Simulation summary

Within r2SCAN, averaged at 300 K, orthorhombic magnesium hexafluorozirconate (MgZrF6) (Cmcm) is found to have an average effective mass of holes of 7.52 m₀.